{"compound": "diamond-cubic germanium", "system": "Li_i–Si_Ge center, at the measured lattice, charge +1, atom: Ge with 3 Ge at 2.44 to 2.50 Å, 1 Si at 2.45 Å and 1 Li at 2.53 Å, 2.4 Å from the defect", "method": "r2SCAN ΔSCF", "remark": "such values missed their lab check; one k-point can split like atoms by about 0.3 eV", "Ge 2p BE shift vs. pristine crystal [eV]": 0.35, "Ge 2p BE shift due to initial-state effects, relative to the perfect lattice [eV]": 0.36, "final-state relaxation contribution to the Ge 2p BE shift from the perfect-lattice value [eV]": -0.01}
{"compound": "epi-Si0.5Ge0.5 on (001) Si with no strain relaxation", "system": "Ge atom (bonded to 3 Si at 2.41 to 2.56 Å; 2.1 Å from the defect's centre; 0.7 Å into the Si0.5Ge0.5 from the interface) at a Si vacancy (charge 0; 2.1 Å into the Si0.5Ge0.5 from the interface) in a stack", "method": "PBEsol ΔSCF on HSE06 geometries", "remark": "atoms' shifts narrowly missed their lab check; one small model of the interface", "shift in the germanium 2p core-electron binding energy from its mean inside the pristine Si0.5Ge0.5 [eV]": -0.26, "initial-state contribution to the Ge 2p core-level shift relative to the mean line position inside defect-free Si0.5Ge0.5 [eV]": 0.03, "screening part of ΔBE(Ge 2p) vs. avg. BE inside defect-free Si0.5Ge0.5 [eV]": -0.29}
{"compound": "w-aluminum nitride", "system": "Sc_Al–Ge_Al center, charge -1, atom: Ge with 3 N at 1.99 Å, part of the defect", "method": "r2SCAN ΔSCF", "remark": "such values missed their lab check", "Ge 2p BE shift referenced to the germanium-on-aluminum defect with charge +1 [eV]": -2.35, "initial-state contribution to the Ge 2p core-level shift relative to substitutional Ge on the Al site in charge state +1 [eV]": -2.11, "core-hole screening contribution to the Ge 2p binding-energy shift with respect to substitutional Ge_Al with charge +1 [eV]": -0.24}